Calculated properties

We ran PBE0-D3(BJ)/SMD//B3LYP-D4 with no outer waters on the aqueous conversion of [Ru(NO3)(OH)3(H2O)2] (octahedral, triplet, ligand bound by 1 O) to [Ru(NO3)(OH)3(H2O)2] (octahedral, singlet, ligand bound by 1 O) (ligand, in any protonation state: nitrate) (remark: not checked against measurements) and found that its standard Gibbs energy change at 25 °C is 18.5 kJ/mol. We ran LC-ωPBE-D3(BJ)/SMD//B3LYP-D4 with no outer waters on the aqueous conversion of [Cu(C6H8N3O2)(H2O)4]⁺ (octahedral, doublet, ligand bound by 1 amine N and 1 ring N, protonated at ring N) to [Cu(C6H8N3O2)(H2O)2]⁺ (square pyramidal, doublet, ligand bound by 1 amine N, 1 carboxyl O and 1 ring N, protonated at ring N) (balanced by liquid water; ligand, in any protonation state: L-histidinate) (remark: not checked against measurements) and found that its standard Gibbs energy change at 25 °C is -14.1 kJ/mol. We ran r2SCAN-D4/SMD//B3LYP-D4 with no outer waters on the aqueous conversion of [As(C3H3O4)2(OH)4]⁻ (octahedral, singlet, ligand bound by 2 carboxyl O, protonated at carboxyl O ×2) to [As(C3H2O4)2(OH)2]⁻ (octahedral, singlet, ligand bound by 4 carboxyl O) (balanced by liquid water; ligand, in any protonation state: malonate) (remark: not checked against measurements) and found that its standard Gibbs energy change at 25 °C is -19.4 kJ/mol. When the aqueous conversion of [Mn(C3H2O4)(OH)(H2O)3]⁻ (trigonal bipyramidal, sextet, ligand bound by 1 carboxyl O) to [Mn(C3H2O4)(OH)(H2O)2]⁻ (trigonal bipyramidal, sextet, ligand bound by 2 carboxyl O) (balanced by liquid water; ligand, in any protonation state: malonate) is calculated with PBE0-D3(BJ)/SMD//B3LYP-D4 with no outer waters (remark: not checked against measurements), the standard Gibbs energy change at 25 °C is -14.5 kJ/mol. We ran ωB97M-V/SMD//B3LYP-D4 with 12 explicit outer waters and a learned potential's vibrations on the aqueous conversion of [Cd(C3H2O4)2(H2O)3]²⁻ (octahedral, singlet, ligand bound by 3 carboxyl O) to [Cd(C3H2O4)2(H2O)4]²⁻ (capped trigonal prismatic, singlet, ligand bound by 3 carboxyl O) (balanced by liquid water; ligand, in any protonation state: malonate) (remark: not checked against measurements; unsure by about 10 kJ/mol; a structure keeps a stray imaginary mode) and found that its standard Gibbs energy change at 25 °C is 10.0 kJ/mol. We ran LC-ωPBE-D3(BJ)/SMD//B3LYP-D4 with no outer waters on the aqueous conversion of [NbO(C2H3O2)(OH)2(H2O)2] (distorted octahedral, singlet, ligand bound by 1 carboxyl O) to [NbO(C2H3O2)(OH)2] (square pyramidal, singlet, ligand bound by 2 carboxyl O) (balanced by liquid water; ligand, in any protonation state: acetate) (remark: not checked against measurements) and found that its standard Gibbs energy change at 25 °C is 0.8 kJ/mol. We ran ωB97M-V/SMD//B3LYP-D4 with no outer waters on the aqueous conversion of [Hf(C4H6NO4)(OH)3(H2O)2] (distorted octahedral, singlet, ligand bound by 1 carboxyl O, protonated at amine N) to [Hf(C4H6NO4)(OH)3(H2O)] (octahedral, singlet, ligand bound by 2 carboxyl O, protonated at amine N) (balanced by liquid water; ligand, in any protonation state: L-aspartate) (remark: not checked against measurements) and found that its standard Gibbs energy change at 25 °C is 6.9 kJ/mol. We ran r2SCAN-D4/SMD//B3LYP-D4 with no outer waters on the aqueous conversion of [Ti(C6H4O2)2(OH)(H2O)]⁻ (distorted octahedral, singlet, ligand bound by 4 phenolic O) to [Ti(C6H4O2)(C6H5O2)(OH)2(H2O)]⁻ (octahedral, singlet, ligand bound by 3 phenolic O, protonated at phenolic O) (balanced by liquid water; ligand, in any protonation state: catecholate) (remark: not checked against measurements) and found that its standard Gibbs energy change at 25 °C is 14.1 kJ/mol. We ran r2SCAN-D4/SMD//B3LYP-D4 with no outer waters on the aqueous conversion of [Al(C9H6NO)(H2O)4]²⁺ (octahedral, singlet, ligand bound by 1 phenolic O and 1 ring N) to [Al(C9H7NO)(OH)(H2O)4]²⁺ (octahedral, singlet, ligand bound by 1 phenolic O, protonated at ring N) (balanced by liquid water; ligand, in any protonation state: 8-hydroxyquinolinate) (remark: not checked against measurements) and found that its standard Gibbs energy change at 25 °C is 2.5 kJ/mol. We ran ωB97M-V/SMD//B3LYP-D4 with 12 explicit outer waters and a learned potential's vibrations on the aqueous conversion of [In(C3H4N2)2(OH)(H2O)3]²⁺ (octahedral, singlet, ligand bound by 2 ring N, protonated at ring N ×2) to [In(C3H4N2)2(OH)(H2O)4]²⁺ (pentagonal bipyramidal, singlet, ligand bound by 2 ring N, protonated at ring N ×2) (balanced by liquid water; ligand, in any protonation state: imidazole) (remark: not checked against measurements; unsure by about 10 kJ/mol; a structure keeps a stray imaginary mode) and found that its standard Gibbs energy change at 25 °C is 20.0 kJ/mol. We ran ωB97M-V/SMD//B3LYP-D4 with no outer waters on the aqueous conversion of [Ce(C2H4NO2)2(OH)(H2O)3] (dodecahedral, doublet, ligand bound by 2 amine N and 2 carboxyl O) to [Ce(C2H4NO2)2(OH)(H2O)3] (pentagonal bipyramidal, doublet, ligand bound by 1 amine N and 2 carboxyl O) (ligand, in any protonation state: glycinate) (remark: not checked against measurements) and found that its standard Gibbs energy change at 25 °C is 1.4 kJ/mol. We ran ωB97M-V/SMD//B3LYP-D4 with no outer waters on the aqueous conversion of [HgBr(H2O)4]⁺ (distorted square pyramidal, singlet) to [HgBr(H2O)2]⁺ (T-shaped, singlet) (stoichiometry completed with H₂O(l)) (remark: not checked against measurements) and found that its standard Gibbs energy change at 25 °C is 4.9 kJ/mol. When the aqueous conversion of [Co(C6H6O7)(H2O)3]⁺ (octahedral, singlet, ligand bound by 1 alcohol OH and 2 carboxyl O, protonated at carboxyl O and coordinated alcohol O) to [Co(C6H7O7)(OH)(H2O)2]⁺ (octahedral, quintet, ligand bound by 1 alcohol OH and 2 carboxyl O, protonated at carboxyl O ×2 and coordinated alcohol O) (balanced by liquid water; ligand, in any protonation state: citrate) is calculated with r2SCAN-D4/SMD//B3LYP-D4 with no outer waters (remark: not checked against measurements; a species may have a lower form), the standard Gibbs energy change at 25 °C is 63.9 kJ/mol. When the aqueous conversion of [Hf(C4H4O5)(H2O)5]²⁺ (dodecahedral, singlet, ligand bound by 1 alcohol O and 2 carboxyl O, protonated at carboxyl O) to [Hf(C4H4O5)(H2O)6]²⁺ (dodecahedral, singlet, ligand bound by 1 alcohol O and 1 carboxyl O, protonated at carboxyl O) (balanced by liquid water; ligand, in any protonation state: L-malate) is calculated with LC-ωPBE-D3(BJ)/SMD//B3LYP-D4 with no outer waters (remark: not checked against measurements), the standard Gibbs energy change at 25 °C is 3.9 kJ/mol.